DFT results

Formula & Symmetry & Theory & Enthalpy of formation [eV per atom] \\
\hline
TiTaAl4 & Amm2 & PET-OMAD-S (machine-learned potential) & -0.35 \\
orthorhombic Ga$_{3}$PAsSb & #44 & MACE-MPA-0 (machine-learned potential) & -0.28 \\